Calculated properties

C8H7N3O4 (space group P-1) was studied in r2SCAN+rVV10 shifted to the HSE06 gap, where its refractive index at long wavelengths equals 1.81, its electronic permittivity equals 3.27, its refractive index at 589 nm equals 1.86, its birefringence at long wavelengths equals 0.514, its birefringence at 589 nm equals 0.572 and its Abbe number equals 19.
LaZnSbO (space group #166) was studied in r2SCAN shifted to the HSE06 gap, where its refractive index at long wavelengths equals 3.14, its electronic permittivity equals 9.83, its refractive index at 589 nm equals 3.80, its birefringence at long wavelengths equals 0.104, its birefringence at 589 nm equals 0.198 and its onset of direct absorption at 1 per μm equals 1.47 eV.
Within r2SCAN+rVV10 shifted to the HSE06 gap, La12Mn3Al4Se28 (space group P1) is found to have a refractive index at long wavelengths of 2.90, an electronic permittivity of 8.38, a refractive index at 589 nm of 2.90, a birefringence at long wavelengths of 0.119, a birefringence at 589 nm of 0.091 and an onset of direct absorption at 1 per μm of 0.73 eV.
CsTl3In2Cl6 (space group #12) was studied in r2SCAN+rVV10 shifted to the HSE06 gap, where its refractive index at long wavelengths equals 2.18, its electronic permittivity equals 4.77, its refractive index at 589 nm equals 2.30, its birefringence at long wavelengths equals 0.040, its birefringence at 589 nm equals 0.048 and its Abbe number equals 12.
Within r2SCAN shifted to the HSE06 gap, Na4Be(NH2)6 (space group #43) is found to have a refractive index at long wavelengths of 1.58, an electronic permittivity of 2.48, a refractive index at 589 nm of 1.60, a birefringence at long wavelengths of 0.007, a birefringence at 589 nm of 0.010 and a Abbe number of 31.
Within r2SCAN shifted to the HSE06 gap, TlF3 (space group Im-3) is found to have a refractive index at long wavelengths of 1.59, an electronic permittivity of 2.54, a refractive index at 589 nm of 1.62, a Abbe number of 27, an onset of direct absorption at 1 per μm of 4.37 eV and a calculated onset above band gap of 1.08 eV.
Fr3NaBr4 (space group Cmmm) was studied in r2SCAN shifted to the HSE06 gap + spin-orbit coupling, where its refractive index at long wavelengths equals 1.67, its electronic permittivity equals 2.79, its refractive index at 589 nm equals 1.70, its birefringence at long wavelengths equals 0.002, its birefringence at 589 nm equals 0.003 and its Abbe number equals 33.
Na2CaRuO4 (space group #74) was studied in r2SCAN shifted to the HSE06 gap, where its refractive index at long wavelengths equals 2.07, its electronic permittivity equals 4.29, its refractive index at 589 nm equals 2.17, its birefringence at long wavelengths equals 0.212, its birefringence at 589 nm equals 0.252 and its onset of direct absorption at 1 per μm equals 3.10 eV.